Computed values

With HSE06, we obtain for an interstitial zinc atom (Znᵢ) in ordered Ga₀.₂₅Al₀.₇₅P (P-43m) (ordered phase of the alloy) (remark: the guest may have taken a host atom's site) a distance from the Zn atom to its nearest neighbour, P (charge 0) of 2.25 Å.